Computed values

MoS8VW2 (P-6m2), in the NbW2MoS8 lattice by PBE+D3(BJ) => ⟨dNN⟩ 2.399 Å, average of the 6 shortest interatomic distances from the V site 2.360 Å